Calculated properties

mTASK gives Cr substituting for Pt in PtBr2I2 (C2/m) (1 in 5) (remark: doubtful: the moment doesn't fit the electron count, so bands are partly filled on this k-mesh) a net magnetic moment of the simulation cell (spin only) of 2.154 μ_B and a maximum atom-resolved spin moment of 3.517 μ_B. r²SCAN+rVV10 predicts that an O(i)[0] center in CuTi2W (P4/mmm, #123) (32 atoms per supercell, pure elements as reference) has a defect formation enthalpy ΔHf of -4.0 eV. DFT-LDA predicts that a (100) slab of Cs2H4Pt (P4_2/mnm, #136) (15.2 Å thick layer) (remark: doubtful: it includes the strain energy of another functional's geometry) has a surface energy γ of 0.2 J/m². PET-OMat-S (machine-learned potential) predicts that a Bi(S) center (site 2 of 2) in Hf2S4Se2Ta (P-3m1, #164) (substitution level 1/16) (remark: doubtful: it includes the strain energy of another functional's geometry) has a substitution energy of 3.2 eV. GGA-PBEsol gives Bi2P2STe (Pmn2_1, #31) a mean interatomic distance between sulfur and its 4 nearest neighbouring atoms of 2.824 Å. GGA-PBEsol predicts that TaNbNi (Fddd) has a formation energy of -0.2 eV atom⁻¹. GGA-PBEsol predicts that an Al(Si) center (site 1 of 2) in Co4GeMo4Si3 (C2, #5) (substitution level 1/9) has a substitution energy of 0.3 eV. TM gives a neutral Ar interstitial in Ca4AuZn (P4/mmm) (24-atom cell) a N(E) within ~0.4 eV of EF of 0.748 states/eV per atom. GGA-PBEsol predicts that a Gd(Ba) center in B8 barium oxide (substitution level 1/18) (remark: doubtful) has a substitution energy of -0.7 eV. GGA-PBEsol gives a Cl(Se) center in a sheet of Se2Te (substitution level 1/24) (remark: doubtful) an electron affinity of 4.9 eV. HSE gives a (010) slab of magnesium fluoride (MgF2) (Pbcn, #60) (11.1 Å thick layer) an IP of 10.2 eV. r²SCAN gives a (10-11) slab of Ni7Ti6 (R-3m, #166) (8.1 Å thick layer) a WF of 4.0 eV. r²SCAN predicts that a V(Sr)[0] center in Ga6RhSr (P4/mmm, #123) (32 atoms per supercell, pure elements as reference) has a defect formation enthalpy ΔHf of 3.3 eV. GGA-PBEsol predicts that Ag2HgO4 (I41/a) has an average electron effective mass of 2.43 mₑ. r²SCAN+SOC gives Ir3Si2 (P-3m1, #164) a N(E) within ~0.2 eV of EF of 0.191 states/eV per atom. PET-MAD-S 1.6 (machine-learned potential) predicts that AlCN2Ti4 (P6_3/mmc, #194) has a formation energy of -1.4 eV atom⁻¹. SCAN+rVV10 gives the (110) surface of W8Ru (I4/mmm) (13.3 Å film) a WF of 5.2 eV. optPBE-vdW predicts that Al2CdGa6Pd6 (R-3, #148) has an alloy formation enthalpy from the P-3m1 parent compounds Pd2Ga2Al and Pd2Ga2Cd of -0.555 meV/atom. GGA-PBEsol gives a Pt(Pd) center (next to 5 Mn and 9 Pd) in Mn2Pd3 (I4/mmm, #139) (6.67% Pt substitution) (remark: not the ground state) a net magnetic moment of the simulation cell (spin only) of 44.47 μ_B and a maximum atom-resolved spin moment of 3.897 μ_B. DFT-LDA predicts that a Bi(Pd) center in B2 AlPd (Pm-3m, #221) (substitution level 1/16) has a N(E) within ~0.4 eV of EF of 0.300 states/eV per atom. r²SCAN predicts that GaMnSn (I4/mmm, #139) (remark: doubtful) has a lowest zone-center optical phonon frequency (negative if imaginary) of 77.02 cm^-1. PET-MAD-S 1.6 (machine-learned potential) gives Ga3InN2Sb2 (R3m, #160) a lowest zone-center optical phonon frequency (negative if imaginary) of 31.94 cm^-1. PET-OMAD-S (machine-learned potential) gives Cs2Cu6S2SeTe (Cm, #8) a Hill-averaged shear modulus GH of 9.03 GPa, an aggregate Young's modulus Y (VRH) of 23.20 GPa, a highest Gamma-point phonon wavenumber of the calculated cell of 404.5 cm^-1, an alloy formation enthalpy from the P3m1 parent compounds CsCu3SSe and CsCu3STe of 2.592 meV/atom, a Poisson's ratio (Voigt–Reuss–Hill average) of 0.284 and an isotropic aggregate VP of 2.591 km s⁻¹. HSE03+SOC gives the (100) surface of In2SeS (P2/m) (9.3 Å film) a computed energy gap of 0.0 eV.